Ta2N (P-31m), dissolved In, rich limits set by the pure elements or spontaneous vacancies, ignoring other compounds by RPBE on r2SCAN geometries (remark: the same calculation in r2SCAN missed its lab check) -> activation energy for Ta-vacancy-mediated diffusion at equilibrium under Ta-rich conditions, referenced to the most stable site 5.58 eV, equilibrium activation energy for diffusion by the Ta vacancy mechanism, relative to its most stable site (N-rich limit) 4.40 eV
TaC (Fm-3m), dissolved Be, rich limits set by the pure elements or spontaneous vacancies, ignoring other compounds by RPBE on r2SCAN geometries (remark: the same calculation in r2SCAN missed its lab check; this route is in doubt) -> activation energy for Ta-vacancy-mediated diffusion at equilibrium under Ta-rich conditions, referenced to the most stable site 6.94 eV, equilibrium activation energy for diffusion by the Ta vacancy mechanism, relative to its most stable site (C-rich limit) 6.12 eV